Computed values

HSE06 on r²SCAN geometries predicts that an O atom (bonded to 1 In and 3 Zn at 1.89 to 2.40 Å) in low-density amorphous InGaZnO4 (5.24 g/cm³) (no defects, quench #3) (remark: such values missed their lab check; a learned potential made the glass) has a nuclear quadrupole coupling constant C_Q of ¹⁷O of 2.82 MHz.